Calculated properties

compound; symmetry; case; method; remark; ΔE_sub [eV]
Be₈Cu₂MgCd; P4̄m2, No. 115; Pd(Cu), on 1 of 8 sublattice sites; PBE; doubtful; -1.7
NbSi₂; P3₁12, No. 151; Ta(Nb), on 1 of 9 sublattice sites; PBEsol; -; 0.2
tetragonal perovskite SrHfO₃; -; Ba(Sr), on 1 of 8 sublattice sites; r2SCAN; -; 0.1
Au₃AsS₃; R3c, No. 161; Pb(As), on 1 of 4 sublattice sites; PET-OMat-S (machine-learned potential); -; -0.4
SiGe; Imm2, No. 44; Sb(Ge), +1.2% biaxial strain in the (110) plane, 1/16 doping; PBE; doubtful: it includes the strain energy of another functional's geometry; 1.1
MgCdSn₂O₆; R3, No. 146; Tl(Cd), on 1 of 4 sublattice sites; LDA; doubtful: it includes the strain energy of another functional's geometry; 1.7
GaAlNAs; R3m; Sn substituting for Al, 1 in 7; PBEsol; -; 0.7
cubic BaZrO₃; Pm3̄m, No. 221; In(Ba), on 1 of 7 sublattice sites; MACE-MPA-0 (machine-learned potential); -; 4.8
InB₂AlP₄; Amm2, No. 38; Si(Al) (site 1 of 2), on 1 of 4 sublattice sites; PBEsol; -; 1.1
ilmenite-type MgSnO₃; R3̄, No. 148; Na(Mg), on 1 of 8 sublattice sites; PBEsol; -; 4.7
α-Si₃N₄; -; Ga(Si) (site 2 of 2), on 1 of 12 sublattice sites; WC; doubtful: it includes the strain energy of another functional's geometry; 3.7
InGa₂PAs₂; P3m1, No. 156; Cd(Ga) (next to 1 As and 3 P), on 1 of 8 sublattice sites; PET-OMat-S (machine-learned potential); -; 0.6
CdZnSSe; Pmm2, No. 25; Cl(S), on 1 of 8 sublattice sites; PET-OMat-S+D3(BJ) (machine-learned potential); -; 0.2
InAlO₃; P6₃/mmc, No. 194; Mg(Al), on 1 of 6 sublattice sites; PBE+D3(BJ); doubtful: it includes the strain energy of another functional's geometry; 2.6
HfZrN; Pmn21; Ta substituting for Zr, 1 in 8; LDA; doubtful: it includes the strain energy of another functional's geometry; 0.6
GdCo₅; P6/mmm, No. 191; Y(Gd), on 1 of 6 sublattice sites; PET-OMat-S (machine-learned potential); not the ground state; -0.2
InBP₂; R3m, No. 160; Pb(In), on 1 of 7 sublattice sites; PBEsol; -; 1.5
Ge₂Si; Pm, No. 6; Ga(Si) (site 2 of 4), on 1 of 8 sublattice sites; r²SCAN+rVV10; doubtful: it includes the strain energy of another functional's geometry; 0.3
Sn₄S₇Se; R3m, No. 160; Cl(S) (site 2 of 3), on 1 of 14 sublattice sites; TPSS; doubtful: it includes the strain energy of another functional's geometry; -0.2
Pt₄GeSi₃; Pm, No. 6; Ga(Si) (site 2 of 3), on 1 of 12 sublattice sites; PET-OMAD-S (machine-learned potential); -; -0.1
zincblende InN; -; C(N), on 1 of 16 sublattice sites; vdW-DF-C09; doubtful: it includes the strain energy of another functional's geometry; 3.4
NbWS3Se; P3m1; Sb substituting for W, 1 in 4; rev-vdW-DF2; doubtful: it includes the strain energy of another functional's geometry; 4.6
Si2CGe; R3m; As substituting for C, 1 in 7; SevenNet-l3i5 (machine-learned potential); doubtful: it relaxed to a cell whose proportions differ from the given one's by over 8%; 0.0
GaAlO₃; R3c, No. 161; Zn(Ga), on 1 of 8 sublattice sites; PBEsol; -; 3.1
famatinite-type Cu₃SbSe₄; -; I(Se), on 1 of 16 sublattice sites; r2SCAN; doubtful: it includes the strain energy of another functional's geometry; 0.4
In₂SbAs; P4̄m2, No. 115; Mg(In), on 1 of 16 sublattice sites; PW91; doubtful: it includes the strain energy of another functional's geometry; -0.2
GeSb2SeTe3; R3m; As substituting for Se, under -1.5% of biaxial strain in the (0001) plane (on the ordered crystal's own axes), 1 in 4; r2SCAN; doubtful: it includes the strain energy of another functional's geometry; 0.5
Hf2TiC3; P2/m; Mo substituting for Ti, 1 in 4; PW91; doubtful: it includes the strain energy of another functional's geometry; 1.5
Na₃AsSe₃; P2₁3, No. 198; P(As), on 1 of 4 sublattice sites; PET-OMat-S (machine-learned potential); -; 0.1
NaSnP; Cmc2₁, No. 36; Si(P), 1 in every 8, with +1% equibiaxial strain parallel to (101̄0) in the ordered crystal's frame; PBE; -; 1.6
SnGeSeTe; R3m, No. 160; I(Te), on 1 of 7 sublattice sites; PBEsol; -; 0.3
LiAgGa₂Te₄; I4̄, No. 82; Mn(Ag), on 1 of 4 sublattice sites; PET-OMat-S (machine-learned potential); -; 0.5